Calculated properties

Within DFT-r2SCAN, a Si vacancy with added H near the interface of SiO2 on Si0.75Ge0.25(001) strained to Si (3.5 Å into the Si0.75Ge0.25 from interface 1) (remark: one site in one model; a nearby site is lower; a lower state of another sort isn't counted; the defect moves or rebonds away from this site; not checked against measurements) is found to have an energy to release H into an interstitial site 8.3 Å into Si0.75Ge0.25, Fermi level at the Si0.75Ge0.25 conduction-band minimum of 2.43 eV.